{"formula": "Nb2Sn", "sg": "P6_3/mmc", "xc": "MACE-MPA-0 (machine-learned potential)", "remark": "without LO-TO splitting", "top zone-centre optical mode [cm^-1]": 227}
{"formula": "Pb2CdSeO6", "sg": "Fm-3m", "xc": "BEEF-vdW", "remark": "without LO-TO splitting", "top zone-centre optical mode [cm^-1]": 674}
{"formula": "C2H5Cl", "sg": "P2_1/c", "case": "at 1 GPa", "xc": "r2SCAN+D3(BJ)", "remark": "without LO-TO splitting", "top zone-centre optical mode [cm^-1]": 3180}
{"formula": "SrAl2S4 (strontium thioaluminate)", "sg": "I422", "xc": "GGA-PBEsol", "remark": "without LO-TO splitting", "top zone-centre optical mode [cm^-1]": 506}